Calculated properties

When SnCuNi2 (P4/mmm) is calculated with revTPSS (remark: doubtful: it includes the strain energy of another functional's geometry), the energy of formation is -0.2 eV per atom.
When MnZr3Sc3Sb2 (P-62m) is calculated with DFT (r2SCAN) (remark: doubtful: it includes the strain energy of another functional's geometry), the energy of formation is -0.6 eV per atom.
When C6H10Cl4N4Pt (P-1) is calculated with optB88-vdW (remark: doubtful: it includes the strain energy of another functional's geometry), the energy of formation is -0.3 eV per atom.
When Au2CuAg2 (I4mm) is calculated with vdW-DF3-opt1, the energy of formation is 0.0 eV per atom.
When CuNaKRbF6 (F-43m) is calculated with SOGGA, the energy of formation is -2.3 eV per atom.
We ran DFT (r2SCAN) on Al3Co2Mn (P4/mmm) (remark: doubtful) and found that its energy of formation is -0.5 eV per atom.
We ran rev-vdW-DF2 on NbW2S2Se2Te2 (P3m1) and found that its energy of formation is -0.6 eV per atom.
We ran DFT (r2SCAN) on HfMn3Zn8 (P3m1) and found that its energy of formation is -0.1 eV per atom.
We ran revTPSS on InTlF6 (R-3) (remark: doubtful: it includes the strain energy of another functional's geometry) and found that its energy of formation is -2.1 eV per atom.
We ran DFT-LDA on MnK2FCl4 (P4/mmm) (remark: doubtful: it includes the strain energy of another functional's geometry) and found that its energy of formation is -1.9 eV per atom.
We ran vdW-DF3-opt1 on Al5GaP5As (P3m1) (remark: doubtful: it includes the strain energy of another functional's geometry) and found that its energy of formation is -0.6 eV per atom.
We ran TM on MgSc3Se (Cmcm) (remark: doubtful: it includes the strain energy of another functional's geometry) and found that its energy of formation is -0.6 eV per atom.
We ran hybrid DFT (HSE06) on PdPtB (Fdd2) (remark: doubtful: it includes the strain energy of another functional's geometry) and found that its energy of formation is -0.4 eV per atom.
We ran DFT (PBEsol) on YbCs2BrCl3 (Cmcm) and found that its energy of formation is -2.3 eV per atom.
When SnMgS2 (Pmm2) is calculated with MACE-MPA-0 (machine-learned potential), the energy of formation is -0.8 eV per atom.
When Pb5Sn3O8 (Cm) is calculated with hybrid DFT (HSE06), the energy of formation is -1.1 eV per atom.
We ran DFT (r2SCAN) on Na2Li2CaBi2 (R-3m) and found that its energy of formation is -0.7 eV per atom.
When PtMoSe4 (C2/m) is calculated with rev-vdW-DF2 (remark: doubtful: it includes the strain energy of another functional's geometry), the energy of formation is -0.3 eV per atom.
When Zn2HgMgTe2Se2 (P1) is calculated with DFT (r2SCAN), the energy of formation is -0.7 eV per atom.
We ran DFT (r2SCAN) on MoRb2OCl5 (I4mm) and found that its energy of formation is -1.8 eV per atom.
We ran PET-OMat-S (machine-learned potential) on Ni8Fe2Nb (C2/m) and found that its energy of formation is -0.1 eV per atom.
When PtBaGe2 (R-3m) is calculated with hybrid DFT (HSE06) (remark: doubtful: it includes the strain energy of another functional's geometry), the energy of formation is -0.8 eV per atom.
When Al5In3Sb7As (R3m) is calculated with PBEsol+D3(BJ) (remark: doubtful: it includes the strain energy of another functional's geometry), the energy of formation is 0.0 eV per atom.
We ran AM05 on Ca2SbI (P3m1) and found that its energy of formation is -1.2 eV per atom.